At the transition-state theory on HSE06-D3(BJ)//r²SCAN+rVV10 level, the reaction SiHCl* → Si* + HCl(g) (elimination from an adsorbed fragment; the group's Cl leaves with one of its own H atoms) bridging the two atoms of one dimer (Si and Si) on otherwise H-covered Si(001)-2×1 (2.36 nm² cell) (remark: not checked against measurements) shows a log10 of the rate constant in s⁻¹ at 400 °C of -5.2, a log10 of the rate constant in s⁻¹ at 600 °C of -0.8, a log10 of the rate constant in s⁻¹ at 800 °C of 2.0 and a log10 of the rate constant in s⁻¹ at 1000 °C of 3.9.
At the harmonic transition-state theory on rev-vdW-DF2 level, the cleavage of chain-like *C6 into *CCCC and *C2 on the (111) facet of Ir (chain-C6: a chain of bare carbon atoms) (remark: this method missed its lab check on barriers) shows a log10 k$_{fwd}$ (s⁻¹) at 200 °C of -8.9, a log10 k$_{fwd}$ (s⁻¹) at 300 °C of -5.2, a log10 k$_{fwd}$ (s⁻¹) at 400 °C of -2.5 and a log10 of the site-normalized backward rate constant in s⁻¹ at unit coverages, 300 °C of 1.7.
According to LAK on r²SCAN geometries, an O atom (neighbours Ga at 1.87 Å (which has 4 O), Ga at 1.88 Å (5 O), Ga at 2.02 Å (5 O); 2.95 Å from the defect) at an O vacancy holding one H (charge 0; as H on metal; the missing O was bonded to 3 Ga; nearest metals Ga at 1.9 Å, Ga at 2.0 Å, Ga at 3.0 Å, Ga at 3.0 Å and Ga at 3.0 Å) in amorphous Ga$_{2}$O$_{3}$ (remark: not checked against measurements; a learned potential made the glass; this form is never the stable one in HSE06) has an isotropic component of the ¹⁷O hyperfine tensor of -56.2 MHz, a smallest-magnitude principal value of the ¹⁷O hyperfine tensor of -44.3 MHz, a ¹⁷O hyperfine tensor eigenvalue of second-largest magnitude of -44.4 MHz and a largest-magnitude principal value of the ¹⁷O hyperfine tensor of -79.8 MHz.
According to r2SCAN meta-GGA, an In atom (bonded to 6 O; 3.54 Å from the defect) at an O vacancy holding two H (charge +2; as one H on metal and a hydroxyl; the missing O was bonded to 3 In and 1 Ga; nearest metals Ga at 1.9 Å, In at 2.3 Å, In at 2.4 Å, In at 2.6 Å and In at 3.5 Å) in low-density amorphous InGaZnO$_{4}$ (5.53 g/cm³) (remark: such values missed their lab check, which had only other elements; a learned potential made the glass; includes a lasting rearrangement of the glass; the sign means little, as η is near 1) has a quadrupole coupling constant C_Q of ¹¹⁵In of 208 MHz and a η (EFG) of 0.94.
At the transition-state theory on rev-vdW-DF2//r²SCAN+rVV10 level, the reaction [C4H9S]* + HfCpCl3 → Cl* + [C4H9S]Hf(C5H5)Cl2 (HfCpCl3 = trichloro(cyclopentadienyl)hafnium) at a full inhibitor layer of butanethiol (bound by BuSH → C4H9S* + ½ H2; 5.7 per nm²), less one molecule per cell, on bare (0001) face of ruthenium (1.57 nm² supercell, gas pressure 10 Pa) (remark: not checked against measurements; from a constrained structure, not a true saddle; with estimated vibrations) shows a log10 of the site-normalized net reaction rate in s⁻¹ at 150 °C, with competing channels neglected of -15.5, a log10 of the site-normalized net reaction rate in s⁻¹ at 250 °C, with competing channels neglected of -12.9 and a log10 of the site-normalized net reaction rate in s⁻¹ at 350 °C, with competing channels neglected of -11.1.
According to ωB97M-V/SMD//B3LYP-D4, the Si(NHSiH$_{3}$)$_{2}$(NH$_{2}$)-NH$_{2}$ + H$_{3}$O⁺ acid hydrolysis reaction in water (Si–N cleavage, silicon nitride cluster model) (3 additional explicit water molecules, 1 M etchant, associative pathway, not the lowest path found) (remark: this method missed its lab check; ωB97M-V's Si-N barriers are far below those from measured etch rates) has a Gibbs free energy of activation ΔG‡ at 25 °C for the greatest climb from the reactants or any previously reached minimum of 21.2 kJ mol⁻¹.
According to r2SCAN meta-GGA, C$_\text{i}$ migration in orthorhombic Ni$_{2}$Si (Pnma, #62) (C surrounded by 3 Ni and 1 Si at the rate-determining saddle point for three-dimensional diffusion) (remark: rough, from a coarse k-mesh) has a V$_{rel}$ of 10.7 Å³.
According to B2GP-PLYP-D3(BJ)//ωB97X-D3(BJ), the WOF$_{3}$ + F⁻ channel of DEA to gaseous WOF$_{4}$ (remark: not checked against measurements) has a thermochemical threshold at 0 K of 2.24 eV.
According to HSE06 hybrid DFT, a N-on-Si antisite in beta-N$_{4}$Si$_{3}$ (charge +2, spin 1/2, about Cs symmetry, nucleus: Si with 4 N at 1.73 to 1.75 Å, 3.35 Å from the atom with the most spin, mean of 2 alike) has a local spin population from Voronoi analysis of 0.000 electrons and a d contribution to the site's PAW-sphere spin magnetisation of 0.001 electrons.
According to transition-state theory on optB88-vdW//r²SCAN+rVV10, MoO2Br2 adsorbed on a-TiO$_{2}$ (4.1 OH/nm²) (1.46 nm² supercell, gas pressure 10 Pa) (remark: not checked against measurements; one patch of a glass that a learned potential made) has a log₁₀ of the equilibrium fractional surface coverage of the undissociated molecule at 250 °C, reactions excluded of -3.9.
According to r2SCAN meta-GGA, an Ga atom inserted into amorphous Si$_{4}$O$_{5}$N$_{2}$ (q = +3, midgap Fermi level, mean over the most stable site in each supercell) (remark: not checked against measurements; a learned potential made the glass) has a solution energy with bulk gallium as the reference state of 5.53 eV and a dissolution energy with respect to a free Ga atom of 2.69 eV.
At the binary-encounter-Bethe (BEB) theory on Hartree-Fock orbitals with an ωB97M-V threshold level, gaseous GeMeF3 (name: trifluoro(methyl)germane) (remark: not checked against measurements) shows a total electron impact ionisation cross-section at 200 eV of 6.79 Å², a total electron impact ionisation cross-section at 500 eV of 4.37 Å² and a total electron impact ionisation cross-section at 1000 eV of 2.75 Å².
At the HSE06 ΔSCF on r²SCAN+rVV10 geometries level, a Cl atom (bonded to Al of the surface; accepting an H bond from F) of reacted HCl (split into Cl (on Al) and H (on F)) on AlN(0001), with three F for every four top Al atoms (coverage 1.00 per nm²) (remark: not checked against measurements; the slab has an unscreened polarization field; other products may be lower) shows a Cl 2p3/2 XPS chemical shift referenced to the Cl atom bonded to H in the free HCl molecule of -1.71 eV.
According to HSE06 hybrid DFT, orthorhombic B$_{4}$ReY (Pbam, #55) (relaxed using the r2SCAN functional, c the shortest axis and b the longest) has a G/A (ballistic) across (001) of 0.194 ×10¹⁵ S/m², a G/A (ballistic) across (100) of 0.245 ×10¹⁵ S/m², a G/A (ballistic) across (010) of 0.154 ×10¹⁵ S/m², a G/A (ballistic) across (110) of 0.230 ×10¹⁵ S/m², a G/A (ballistic) across (101) of 0.217 ×10¹⁵ S/m² and a G/A (ballistic) across (011) of 0.195 ×10¹⁵ S/m².
According to r2SCAN meta-GGA, Si replacing Hf paired with Sn replacing Hf in m-HfO$_{2}$ (in the q = -2 charge state) has a Bader charge of one O atom 3.0 Å from the defect center (higher value of the 2 types at that distance) of -1.30 e, a net Bader charge of one oxygen atom located 3.1 Å from the centre of the defect of -1.35 e, a net Bader charge of one oxygen atom located 3.7 Å from the centre of the defect of -1.32 e, a net Bader charge of one hafnium atom located 3.8 Å from the centre of the defect of 2.61 e, a mean Bader charge per atom for 2 O atoms lying 3.8 Å from the defect center of -1.31 e and a net Bader charge of one oxygen atom located 3.9 Å from the centre of the defect of -1.30 e.
According to r²SCAN+rVV10, OH on an initially clean (110) surface of RuAl (non-dissociative adsorption, θ = 1.00 nm⁻²) has an E$_{def}$(surface) of 0.21 eV, a ΔE$_{def}$ of the adsorbate of 0.01 eV, an adsorbate-surface interaction energy relative to the deformed fragments of -4.02 eV, a change in nonlocal dispersion energy on adsorption of -0.13 eV, an adsorption-induced change in zero-point energy of 0.13 eV and an ω$_{max}$ of the adsorbate (harmonic) of 3798 cm^-1.
According to optB88-vdW//rev-vdW-DF2, TaF* + H* → Ta* + HF* on Al$_{3}$Ta (110), Al-terminated surface (remark: the same calculation in rev-vdW-DF2 missed its lab check; the saddle is only one stage's, and another may be higher; DFT didn't follow the whole path) has an activation energy E$_{a}$ (reference: reactants adsorbed separately) of 2.09 eV.
According to r²SCAN+rVV10, H-adsorbed NiAl(110) (θ = 26.0 H/nm², initially adsorbate-free surface) (surface area of 0.92 nm² per cell) (remark: a rebuilt layer, which a real surface needn't reach) has a mean Bader charge before modification of surface Al bonded to 2 H of the added atoms of 1.51 e, an avg. Bader partial charge, surface Al carrying 2 added H, after modification of 2.12 e, an average backbond length to Ni before the modification for surface Al bound to 2 of the added H (intact backbonds only) of 2.510 angstrom and a final mean length of surviving Al–Ni back bonds at surface Al coordinated by 2 added H of 2.466 angstrom.
At the RPBE level, TiSi2 (Fddd) (C54 structure, axes b < a < c, in tension along [011], other stresses relaxed) shows a true stress at 1% elongation of 3.03 GPa, a true stress at 2.5% elongation of 7.15 GPa, a true stress at 5% elongation of 12.8 GPa, a true stress at 7.5% elongation of 17.4 GPa and a true stress at 10% elongation of 21.0 GPa.
According to r²SCAN+rVV10, an orthorhombic (Pca2_1) Hf$_{0.5}$Zr$_{0.5}$O$_{2}$(001) ferroelectric capacitor with Rh(110) electrodes at zero bias (8 cation planes thick, ordered alloy, fcc Rh strained to fit the film, abrupt single-domain model, polarization counted from cubic fluorite, at the interface that the polarization points toward) (remark: not checked against measurements) has a number of contacts per unit area between film Hf and electrode Rh atoms of 11.4 per nm², a closest Hf(film)···Rh(electrode) contact of 2.62 angstrom and a mean contact distance between the film's hafnium and the electrode's rhodium atoms of 3.04 angstrom.
At the binary-encounter-Bethe (BEB) theory on Hartree-Fock orbitals with an ωB97M-V threshold level, gaseous SnH3 (name: tin trihydride) shows a maximum total electron ionization cross section σ$_{max}$ of 5.75 Å².
At the r²SCAN+rVV10 level, the reaction HfCp(NMe2)3 → Hf(C5H5)(NMe2)2* + NMe2* (HfCp(NMe2)3 = (cyclopentadienyl)tris(dimethylamido)hafnium) on bare (111) face of copper (A = 0.88 nm² per cell) (remark: crowded by its periodic images) shows a d$_{TS}$(Hf–N) of the bond cleaved in the reaction of 3.32 angstrom and a minimum possible magnitude of the transition state's imaginary frequency of 87 cm^-1.
According to HSE06 ΔSCF on r²SCAN geometries, Mg replacing Zn in wurtzite OZn (charge 0, atom: Zn with 4 O at 1.97 to 1.98 Å, 3.2 Å from the defect) (remark: such values missed their lab check, which had only other elements) has a ΔBE(Zn 2p) vs. defect-free bulk of 0.01 eV.
According to r²SCAN+rVV10 + spin-orbit coupling, substitutional C on the Sn site in freestanding 1T-SnS$_{2}$ monolayer (remark: one charge is never the lowest in HSE06 (negative U); such values missed their lab check) has a (2+/+) level relative to the valence band maximum of 0.61 eV, a (2+/+) level's depth below the conduction band minimum of 1.35 eV, an ε(+2/+1) vs. vacuum of -6.50 eV, a (+/0) level relative to the valence band maximum of 0.13 eV, a (+/0) level's depth below the conduction band minimum of 1.82 eV and an ε(+1/0) vs. vacuum of -6.98 eV.